Simulation summary

Ga$_2$Mn$_5$Ge (space group No. 119), (001) biaxial strain, ε = +1%
functional: DFT-r2SCAN
remark: not the ground state
computed E$_{gap}$: 0.00 eV

Ni$_2$HfY (space group No. 123)
functional: DFT-r2SCAN
computed E$_{gap}$: 0.00 eV